Compound & Space group & Case & Method & Cell volume per atom [A^3/atom] \\
\hline
monoclinic ordered Sc$_{0.25}$In$_{0.25}$Al$_{0.5}$N & C2/m, no. 12 & - & DFT (r2SCAN) & 10 \\
trigonal ordered CdSe$_{0.625}$Te$_{0.375}$ & P3m1, no. 156 & - & DFT (r2SCAN) & 31 \\
tetragonal AlIr$_{2}$ZrY & I-4m2, no. 119 & ε_[001] = +2.4%, uniaxial & vdW-DF-cx & 20 \\
rhombohedral Ga$_{2}$Al$_{2}$LuN$_{5}$ & R3m, no. 160 & - & DFT (PBEsol) & 12 \\
tetragonal SnHgAg$_{2}$S$_{4}$ & I-42m, no. 121 & - & vdW-DF2 & 28 \\
ZrS2 & R-3m & - & PET-OMat-S+D3(BJ) (machine-learned potential) & 22 \\
rhombohedral AlBNAs & R3m, no. 160 & (11-20) in-plane biaxial strain of -1% & DFT (r2SCAN) & 12 \\
monoclinic magnesium acetylide & C2/m, no. 12 & - & DFT (LDA) & 12 \\